Relaxed structures from a DFT study of an ordered monolayer of the thiol C11H24S (R-SH → RS* + H*, R = undecyl, H* on a surface anion) on bare AlN(10-10)

They can include metastable forms, forms that only their symmetry keeps from distorting, and reference structures, such as a clean host or a free molecule. Many lattices were held, and may come from another functional. Learned potentials proposed many of the starting structures, and made any amorphous part.

A slab (40 Al, 22 C, 48 H, 40 N and 2 S atoms), relaxed in rev-vdW-DF2 with the first 40 atoms held:
152
Lattice="-1.9475 10.235 0 -7.8182 1.4622 0 0 0 42" pbc="T T F"
N -2.256 0.931 1
N -7.336 3.856 1
N -4.598 5.318 1
N -1.861 6.78 1
N -6.941 9.704 1
Al -6.512 2.313 1.201
Al -3.774 3.775 1.201
Al -1.037 5.237 1.201
Al -6.117 8.161 1.201
Al -3.379 9.623 1.201
Al -1.162 2.178 1.763
N -4.794 2.39 1.84
N -2.057 3.852 1.84
Al -6.243 5.102 1.763
Al -3.505 6.564 1.763
N -7.137 6.777 1.84
N -4.399 8.239 1.84
Al -8.585 9.489 1.763
Al -5.847 10.951 1.763
N -9.48 11.163 1.84
N -0.898 1.683 3.64
N -5.979 4.608 3.64
N -3.241 6.07 3.64
N -8.321 8.994 3.64
N -5.583 10.456 3.64
Al -0.01 0.019 3.68
Al -5.09 2.944 3.68
Al -2.352 4.406 3.68
Al -7.433 7.33 3.68
Al -4.695 8.792 3.68
Al -2.541 1.465 4.512
N -6.175 1.681 4.535
N -3.437 3.143 4.535
Al -7.621 4.389 4.512
Al -4.884 5.851 4.512
N -8.517 6.067 4.535
Al -2.146 7.314 4.512
N -5.78 7.529 4.535
N -3.042 8.991 4.535
Al -7.226 10.238 4.512
N -2.29 0.952 6.336
Al -6.446 2.201 6.342
N -7.344 3.874 6.318
Al -0.982 5.129 6.342
N -1.88 6.8 6.319
N -6.933 9.73 6.327
Al -3.715 3.655 6.362
N -4.605 5.342 6.365
Al -6.05 8.045 6.353
Al -3.329 9.513 6.352
Al -1.185 2.209 7.185
N -2.066 3.893 7.248
Al -6.265 5.103 7.231
Al -3.507 6.62 7.249
N -7.151 6.773 7.225
Al -8.593 9.521 7.172
N -9.479 11.189 7.208
N -4.819 2.408 7.272
N -4.424 8.281 7.263
Al -5.862 10.962 7.287
N -0.891 1.661 8.94
N -8.298 8.971 8.921
Al -7.383 7.335 9.023
Al -1.997 10.209 9.017
Al -5.023 2.916 9.112
Al -2.387 4.372 9.081
N -5.998 4.564 9.111
N -3.198 6.082 9.115
Al -4.672 8.783 9.159
N -5.6 10.463 9.188
Al -4.941 5.963 9.728
N -6.177 1.638 9.929
Al -2.501 1.569 9.905
N -3.416 3.134 9.938
Al -7.702 4.354 9.9
N -8.497 6.058 9.889
N -5.792 7.516 9.916
Al -2.101 7.456 9.884
N -3.023 9.006 9.89
Al -7.307 10.164 9.946
H -6.406 1.929 10.893
H -8.633 6.385 10.858
S -8.471 8.995 11.835
S -0.658 1.902 11.864
H -3.554 7.712 12.145
H -2.617 4.253 12.227
H -1.902 9.517 12.485
H -3.693 2.217 12.827
H -7.972 5.536 12.816
C -1.736 8.532 12.945
C -0.871 3.277 13.079
C -3.07 7.813 13.136
C -2.284 3.829 13.192
H -5.854 7.744 13.193
H -2.894 6.793 13.524
C -3.33 2.823 13.679
H -4.913 4.304 13.674
H -4.21 9.577 13.659
H -6.211 2.277 13.933
H -2.229 4.663 13.917
H -9.022 10.123 13.901
H -0.557 2.867 14.05
C -4.04 8.557 14.056
C -5.38 7.827 14.191
H -2.871 2.117 14.398
C -4.501 3.533 14.358
H -8.164 7.608 14.448
H -5.192 6.79 14.536
C -5.634 2.615 14.815
H -6.587 9.523 14.776
H -0.527 0.806 15.138
H -3.584 8.683 15.058
H -4.108 4.088 15.232
C -6.34 8.514 15.164
H -5.213 1.703 15.281
H -6.824 4.316 15.411
C -7.634 7.737 15.412
H -2.591 6.147 15.635
C -6.571 3.312 15.806
H -7.386 6.717 15.768
C -7.861 2.545 16.095
H -5.825 8.677 16.131
H -8.766 9.451 16.1
H -2.766 0.74 16.326
H -1.288 2.819 16.418
C -8.564 8.411 16.425
H -7.62 1.588 16.599
C -2.078 6.22 16.613
H -4.842 6.158 16.716
H -6.031 3.498 16.754
C -1.034 1.878 16.947
H -1.884 5.177 16.935
C -2.323 1.12 17.266
H -3.175 7.949 17.315
H -3.621 2.839 17.367
H -8.047 8.493 17.4
H -7.063 11.028 17.45
C -3.019 6.893 17.613
C -4.378 6.198 17.719
H -0.545 2.188 17.892
H -4.029 10.459 17.872
C -3.361 1.97 18
H -4.224 5.146 18.025
C -4.632 1.197 18.355
H -5.52 7.927 18.403
H -2.54 6.925 18.611
H -6.31 6.367 18.733
C -5.336 6.88 18.696
H -5.367 1.835 18.871
H -2.909 2.388 18.919
H -6.354 10.579 19.016
H -4.922 6.89 19.718

A slab (40 Al, 22 C, 48 H, 40 N and 2 S atoms), relaxed in rev-vdW-DF2 with the first 40 atoms held:
152
Lattice="-1.9475 10.235 0 -7.8182 1.4622 0 0 0 42" pbc="T T F"
N -2.256 0.931 1
N -7.336 3.856 1
N -4.598 5.318 1
N -1.861 6.78 1
N -6.941 9.704 1
Al -6.512 2.313 1.201
Al -3.774 3.775 1.201
Al -1.037 5.237 1.201
Al -6.117 8.161 1.201
Al -3.379 9.623 1.201
Al -1.162 2.178 1.763
N -4.794 2.39 1.84
N -2.057 3.852 1.84
Al -6.243 5.102 1.763
Al -3.505 6.564 1.763
N -7.137 6.777 1.84
N -4.399 8.239 1.84
Al -8.585 9.489 1.763
Al -5.847 10.951 1.763
N -9.48 11.163 1.84
N -0.898 1.683 3.64
N -5.979 4.608 3.64
N -3.241 6.07 3.64
N -8.321 8.994 3.64
N -5.583 10.456 3.64
Al -0.01 0.019 3.68
Al -5.09 2.944 3.68
Al -2.352 4.406 3.68
Al -7.433 7.33 3.68
Al -4.695 8.792 3.68
Al -2.541 1.465 4.512
N -6.175 1.681 4.535
N -3.437 3.143 4.535
Al -7.621 4.389 4.512
Al -4.884 5.851 4.512
N -8.517 6.067 4.535
Al -2.146 7.314 4.512
N -5.78 7.529 4.535
N -3.042 8.991 4.535
Al -7.226 10.238 4.512
N -2.242 0.957 6.333
Al -6.467 2.21 6.344
Al -3.709 3.656 6.349
N -7.376 3.876 6.332
N -4.608 5.332 6.315
Al -6.054 8.054 6.341
N -6.954 9.724 6.319
Al -0.981 5.12 6.362
N -1.872 6.81 6.366
Al -3.31 9.506 6.357
Al -3.899 0.741 7.182
N -4.815 2.396 7.208
Al -6.27 5.135 7.178
Al -3.533 6.558 7.24
N -7.142 6.822 7.235
N -4.409 8.239 7.237
Al -8.58 9.534 7.238
Al -1.185 2.212 7.291
N -2.081 3.884 7.258
N -9.489 11.206 7.28
N -5.995 4.578 8.926
N -5.542 10.428 8.942
Al -5.047 2.955 9.007
Al -2.344 4.354 9.145
N -3.285 6.031 9.11
Al -7.46 7.289 9.061
Al -4.629 8.776 9.053
N -8.265 9.012 9.099
Al -2.002 10.235 9.123
N -0.909 1.689 9.198
Al -2.188 7.384 9.726
Al -2.676 1.521 9.921
N -6.154 1.669 9.897
N -3.482 3.14 9.916
Al -7.609 4.533 9.905
Al -4.969 5.758 9.93
N -8.525 6.095 9.905
N -5.754 7.489 9.91
N -3.025 8.947 9.932
Al -7.13 10.29 9.9
H -6.249 2.017 10.863
H -5.898 7.811 10.881
S -6.102 4.763 11.869
S -5.834 10.381 11.86
H -7.38 6.808 12.106
H -8.724 10.413 12.22
H -1.075 3.382 12.458
H -5.103 2.117 12.585
C -7.11 5.996 12.798
C -4.969 1.101 12.995
H -1.807 5.641 13.204
C -8.25 10.619 13.203
C -8.384 5.334 13.311
H -3.211 8.97 13.313
H -7.511 2.146 13.549
H -3.311 3.68 13.51
H -6.492 6.394 13.618
H -8.065 9.631 13.664
H -4.43 1.205 13.95
C -1.554 4.854 13.943
H -8.131 4.538 14.035
C -9.244 11.416 14.05
C -2.735 9.196 14.287
C -2.829 4.14 14.395
H -4.173 5.84 14.433
H -5.512 8.907 14.59
H -2.056 0.673 14.663
H -5.569 3.793 14.753
H -1.083 5.37 14.802
H -2.506 8.22 14.759
H -6.833 1.436 15.022
H -2.55 3.304 15.068
C -3.84 5.033 15.115
C -3.717 9.966 15.172
C -4.977 9.172 15.524
C -5.053 4.248 15.619
H -6.426 5.915 15.804
H -7.715 8.895 15.808
H -3.344 5.537 15.969
H -4.684 8.213 15.994
H -6.182 10.905 16.03
H -7.703 3.725 16.069
H -3.205 10.267 16.106
H -4.699 3.403 16.245
C -6.054 5.077 16.425
C -5.927 9.919 16.466
C -7.217 9.154 16.764
C -7.242 4.254 16.926
H -2.148 7.452 16.921
H -0.842 4.424 16.956
H -2.134 2.278 17.198
H -6.967 8.189 17.245
H -8.432 10.899 17.176
H -5.539 5.547 17.287
H -5.402 10.14 17.416
H -6.877 3.461 17.608
C -8.316 5.081 17.634
C -8.201 9.923 17.647
C -1.688 7.7 17.896
C -1.705 2.791 18.079
H -3.151 4.425 18.09
H -2.949 9.44 18.28
H -1.458 6.732 18.378
H -7.874 5.591 18.512
H -7.721 10.16 18.616
C -2.69 8.476 18.75
H -1.367 1.99 18.762
C -2.788 3.628 18.76
H -3.625 7.911 18.892
H -3.655 3.013 19.05
H -2.401 4.113 19.672
H -2.276 8.695 19.748
